Crystal; Case; Theory; Remark; Ru 3d5/2 core-level binding energy relative to E_F (calibrated against one experimental peak) [eV]; XPS chemical shift of Ru 3d5/2 from the substrate component [eV]
O-precovered Ru(0001) (0.25 ML, hcp sites, 2×2); "surface Ru atom (bonded to H, O and 9 Ru; 1.1 Å below the adsorbate-free surface's top heavy atom; one of 2 alike) beside reacted dicobalt hexacarbonyl tert-butylacetylene (split into C12H9Co2O6 (on O and Ru) and H (on Ru)), at a coverage of 0.57/nm²"; RPBE ΔSCF on r2SCAN+rVV10 geometries; "its lab check passed, but had no case like this; other products may be lower"; 280.03; 0.04